Simulation summary

At the DFT-r2SCAN level, tetragonal Al5RuNi4 (space group P4/mmm) shows a density of electronic states at ε_F of 0.45 per eV per atom.
At the r2SCAN shifted to the HSE06 gap + spin-orbit coupling level, trigonal Bi2TeSeCl2 (space group P3m1) shows an ordinary index n_o at 589 nm (E ⊥ c) of 3.71 and a refractive index along the c axis at 589 nm of 3.10.
According to r2SCAN+U+rVV10, orthorhombic VCrO2Br2 (space group Pmm2) has an in-plane effective electron mass m*_e,∥ of 3.1 mₑ, a density of states effective mass for electrons of 4.0 mₑ, an effective density of states in the conduction band at 300 K of 2e+20 cm⁻³, an energy offset of the next same-spin conduction band of 0.87 eV, an energy of the opposite-spin conduction band minimum above the CBM of 1.30 eV and a hole mass of 3.1 mₑ.
According to DFT-r2SCAN, orthorhombic CuIr2Mg3 (space group Cmmm) has an E_form of -0.29 eV atom⁻¹.
At the r2SCAN + spin-orbit coupling level, rhombohedral BaZn3V2O10H2 (space group R-3m) shows a spin-orbit-induced spin splitting in the valence band of 0.00 meV, a valence-band spin-splitting constant of 0.00 eV Å, a conduction-band spin splitting of 0.00 meV and a conduction-band spin-splitting coefficient α of 0.00 eV Å.
At the r2SCAN shifted to the HSE06 gap level, trigonal GaInCaF6 (space group P312) shows a refractive index in the long-wavelength limit of 1.57, a high-frequency dielectric constant of 2.46, a n(589 nm) of 1.60, a static electronic birefringence of 0.015, a birefringence Δn at 589 nm of 0.017 and an Abbe number V_d of 26.
At the DFT-r2SCAN level, tetragonal PtVNb14 (space group P4/mmm) shows a density of electronic states at ε_F of 0.89 per eV per atom.
According to DFT-r2SCAN, tetragonal ZnRu4Hf5 (space group P4/mmm) has a volume per atom of 17.0 Å^3/atom.
According to r2SCAN+rVV10, orthorhombic AuFr5H4 (space group Immm) has an Au 5d orbital occupancy per atom of 9.9, a VBM-referenced center of mass of the occupied Au 5d partial DOS of -2.57 eV, a H 1s orbital occupancy per atom of 1.6 and a VBM-referenced center of mass of the occupied H 1s partial DOS of -0.67 eV.
At the r2SCAN+rVV10 level, Cs2AmCl6 (space group I4/mmm) shows a NN Am–Cl separation of 2.57 Å and a NN Cs–Cl separation of 3.68 Å.
According to DFT-r2SCAN, monoclinic Na2C3O2 (space group C2/c) has an average net Bader charge per Na atom of 0.89 e, an average net Bader charge per C atom of 0.29 e and an average net Bader charge per O atom of -1.32 e.
According to DFT-HSE06, tetragonal AuK2O2 (space group I4/mmm) has a computed band gap of 1.48 eV.
According to DFT-r2SCAN, hexagonal CuNd3SiS7 (space group P63) (remark: 4f levels left out) has a linear pressure coefficient of E_g of -12.2 meV/GPa, a computed ∂E_g/∂(ln V) of 0.87 eV, a computed a_V (lowest direct gap) of 0.31 eV and a bulk modulus B of 71.7 GPa.
At the DFT-r2SCAN level, monoclinic In2CuBa6N (space group C2/m) shows a magnetization M of 0.17 μ_B/atom.
At the DFT-r2SCAN level, rhombohedral Al15ZrTb4 (space group R-3m) shows a λ at the reflectance dip of 610 nm and a R_min at the reflectivity dip of 56 %.
According to r2SCAN+rVV10, rhombohedral Tl3Rb3GeI8 (space group R-3m) has a NN Ge–I separation of 3.05 Å, a NN Tl–I separation of 3.48 Å and a NN Rb–I separation of 3.58 Å.
According to DFT-r2SCAN, orthorhombic Zn5Pt3La2 (space group Ibam) has a NN Pt–Zn separation of 2.53 Å, a nearest-neighbour Zn–Zn distance of 2.59 Å and a NN La–Pt separation of 3.10 Å.
At the r2SCAN shifted to the HSE06 gap + spin-orbit coupling level, tetragonal V2BiAcO8 (space group I-4m2) shows a direct optical absorption onset E_onset at 1 μm⁻¹ of 4.40 eV, a computed E_onset − E_g of 0.19 eV, a direct optical absorption onset E_onset at 10 μm⁻¹ of 4.49 eV, a direct-transition absorption coefficient α(589 nm) of 0.00 per μm and an ideal solar cell efficiency for a 0.5 μm thick absorber with direct absorption only of 0.0 %.
At the DFT-HSE06 level, trigonal RbAsP2O8 (space group P-3) shows a computed E_g (direct) of 5.62 eV and a computed SOC-corrected band gap of 5.47 eV.
According to DFT-r2SCAN, orthorhombic FeMn (space group Imma) has a G of 70.8 GPa, a Young's modulus (Y) of 176 GPa, a Poisson's ratio ν of 0.25, a theoretical density of 7.17 g/cc, a bulk modulus B of 114 GPa and an elastic anisotropy (universal index) of 2.8.
At the DFT-r2SCAN level, rhombohedral RhAl3S6 (space group R-3) shows an E_form of -1.01 eV atom⁻¹.
According to DFT-r2SCAN, orthorhombic NiZr2P (space group Amm2) has a NN Ni–P separation of 2.30 Å, a NN Zr–P separation of 2.70 Å and a NN Zr–Ni separation of 2.71 Å.
According to DFT-r2SCAN, tetragonal Na2BF5 (space group I41/amd) has a distance to the convex hull of 43 meV/atom, a cohesive energy per atom of 4.67 eV atom⁻¹ and a theoretical density of 2.38 g/cc.
At the DFT-r2SCAN level, orthorhombic Rh4La3P4 (space group Immm) shows a G of 66.9 GPa, a Young's modulus (Y) of 173 GPa, a Poisson's ratio ν of 0.29, a theoretical density of 7.72 g/cc, a bulk modulus B of 137 GPa and an elastic anisotropy (universal index) of 0.08.
According to DFT-r2SCAN, tetragonal BiPd2LaSb (space group P4/nmm) has an ε_2^inter(3 eV) of 10 and an ε_2^inter(5 eV) of 8.1.
At the r2SCAN+rVV10 level, monoclinic YKCl4 (space group P2/c) shows an average atomic basin volume of potassium from Bader analysis of 20.6 Å^3, an average atomic basin volume of yttrium from Bader analysis of 14.4 Å^3 and an average atomic basin volume of chlorine from Bader analysis of 34.6 Å^3.
According to DFT-r2SCAN, orthorhombic GaIr2Mg2 (space group Immm) has a C44 of 34.0 GPa, a C55 of 51.5 GPa and a C66 of 72.3 GPa.
According to DFT-r2SCAN, rhombohedral AuRu2CoLa6 (space group R3) has an average net Bader charge per La atom of 1.05 e, an average net Bader charge per Co atom of -1.44 e, an average net Bader charge per Ru atom of -1.70 e and an average net Bader charge per Au atom of -1.44 e.
At the DFT-r2SCAN level, orthorhombic Pt8Ba2As (space group Amm2) shows an unscreened free-carrier plasma energy ħω_p of 3.22 eV, a smallest principal Drude plasma energy ħω_p of 2.53 eV, a plasmonic figure of merit −ε′/ε″ at 633 nm of 0.17, a solar absorptance at zero transmittance of 40 %, a daylight transmittance of a 10 nm film of 23 % and a hyperbolic bandwidth of 0.00 eV.
At the r2SCAN+U level, triclinic V2O3F3 (space group P1) shows a V 3d orbital occupancy per atom of 2.9, a VBM-referenced center of mass of the occupied V 3d partial DOS of -4.07 eV, an O 2p orbital occupancy per atom of 4.6, a VBM-referenced center of mass of the occupied O 2p partial DOS of -3.45 eV, a F 2p orbital occupancy per atom of 5.6 and a VBM-referenced center of mass of the occupied F 2p partial DOS of -4.81 eV.
At the DFT-r2SCAN level, MgNbF6 (space group C2/m) shows a volume per atom of 14.5 Å^3/atom.
According to DFT-r2SCAN, orthorhombic Ga4IrRh2 (space group Cmmm) has an unscreened free-carrier plasma energy ħω_p of 4.96 eV, a smallest principal Drude plasma energy ħω_p of 3.48 eV, a lowest volume plasmon energy E_p of 19.05 eV, a solar absorptance at zero transmittance of 44 %, a daylight transmittance of a 10 nm film of 24 % and a hyperbolic bandwidth of 0.00 eV.